Simulation summary

HISS predicts that Ni2Ti (space group Cmcm, #63) (under uniaxial strain of +2% in the [010] direction) has a min. optical phonon freq. at Γ (imag. as negative) of 52.83 cm-1.
LDA predicts that AgCoIrNi (space group Pmm2, #25) (under uniaxial strain of -1% in the [010] direction) has a DOS near E_F (about ±0.2 eV) of 1.480 states/eV per atom, a Fermi-surface average of v_F of 1.914 10⁵ m/s, a spin polarisation in the vicinity of the Fermi level of -36.80 % and a max. atomic spin moment m_s of 1.547 μ_B.